With DFT (PBEsol), we obtain for Zn₄STe₃ in P3m1 an E_f of -0.45 eV/atom.
With DFT (PBEsol), we obtain for intermetallic ZrNbMo in P3m1 an E_f of 0.02 eV/atom.